Calculated properties

formula, system, theory, remark, electron affinity [eV]
Bi₂Se₂Te, "2D slab, +1.5% biaxial strain in its plane", r2SCAN meta-GGA, -, 5.00
MoTiWS₆, "2D slab, -0.5% uniaxial strain in its plane, at right angles to a shortest lattice vector", PW91, -, 5.86
NiPO3, sheet, DFT (PBEsol), not the ground state, 6.21
WSSe, 2D slab, revPBE, doubtful, 4.06
MgSnO₂, "2D slab, on the lattice of SnCdO2", DFT (PBEsol), doubtful, 2.04
LaOBiS₂, "2D slab, +3% biaxial strain in its plane", RPBE, -, 4.38
ordered GeSe₀.₅Te₀.₅, "2D slab, -2% uniaxial strain in its plane, at right angles to a shortest lattice vector", DFT-LDA, -, 3.86
Sb₂SeTe₂, 2D slab, r2SCAN meta-GGA, doubtful, 4.05